Calculated properties

Task: estimate the GGA-PBEsol result for NiPTi(001) surface (Pnma, orthorhombic) (d_slab = 3.4 Å).
Answer: calculated bandgap 0.0 eV

Task: estimate the HSE06+D3 result for a two-dimensional crystal of InS3Sc (Cmc2_1, orthorhombic) (2L).
Answer: ⟨dNN⟩ 2.466 Å, geometric thickness (center to center of the outermost atoms) 16.95 Å and mean interlayer d-spacing 9.730 Å

Task: estimate the r²SCAN result for F6OsRb2(110) surface (Fm-3m, cubic) (d_slab = 12.2 Å).
Answer: ionization potential 4.6 eV

Task: estimate the r2SCAN+SOC result for Ru3Sc4Si(110) surface (P4/mmm, tetragonal) (d_slab = 11.4 Å).
Answer: D(E) averaged from about 0.2 eV below to about 0.2 eV above EF 0.556 states/eV per atom

Task: estimate the AM05 result for Sn_Zn⁰ in Ca4Sn2Zn (R-3m, rhombohedral) (28-atom supercell, elemental reference states) (remark: doubtful: it includes the strain energy of another functional's geometry).
Answer: formation energy -0.1 eV

Q: What does GGA-PBEsol give for V_O⁰ (3-fold site) in CeC3O6H3 (R3m, rhombohedral) (26 atoms per supercell)?
A: The D(E) averaged from about 0.4 eV below to about 0.4 eV above EF is 0.607 states/eV per atom, the spin polarisation in the vicinity of the Fermi level is 83.04 %, the cell spin magnetic moment is 2 μ_B and the maximum local spin moment is 0.819 μ_B.

Q: What does r²SCAN give for PdZn3(100) surface (I4/mmm, tetragonal) (d_slab = 9.2 Å)?
A: The ⟨dNN⟩ is 2.611 Å, the extent of the slab's atomic coordinates along the surface normal is 7.495 Å and the shortest interatomic distance is 2.546 Å.

Q: What does DFT-LDA give for Al7Ca3Cu2(100) surface (C2/m, monoclinic) (d_slab = 4.5 Å)?
A: The D(E) averaged from about 0.2 eV below to about 0.2 eV above EF is 0.622 states/eV per atom.

Q: What does PBEsol+DMFT give for Ag_Ru⁰ (next to 2 Co, 4 Nb and 6 Ru) in Ag2Co2Nb3Ru5 (Pm, monoclinic) (24 atoms per supercell)?
A: The largest long-lived d-shell local moment in the paramagnetic state is 0.413 μ_B and the maximum short-time (τ = 0) d-shell moment is 1.738 μ_B.

Task: estimate the HSE result for the (100) surface of RbAuSe (Cmcm) (6.8 Å film).
Answer: ionization potential 5.0 eV

Q: What does r2SCAN+SOC give for C_i⁰ in ordered Ba0.5Ca0.5Mg0.5Zn0.5 (F-43m, cubic) (32-atom supercell, elemental reference states) (remark: doubtful: it includes the strain energy of another functional's geometry)?
A: The formation energy is 1.2 eV.

Task: estimate the r²SCAN result for Fe substituting for Sn (next to 3 S, 2 Se and 1 Te) in Sn4S3Se2Te3 (Cm) (1 in 8).
Answer: D(E) averaged from about 0.4 eV below to about 0.4 eV above EF 0.222 states/eV per atom, spin polarisation in the vicinity of the Fermi level -9.93 %, cell spin magnetic moment 1.116 μ_B and maximum local spin moment 1.519 μ_B